compound, space group, method, remark, mixing energy relative to PtSi and PtGe in the Pnma structure [meV atom⁻¹]
orthorhombic Ge1 Pt2 Si1, Pmc21, r2SCAN meta-GGA, doubtful: it includes the strain energy of another functional's geometry, 14.53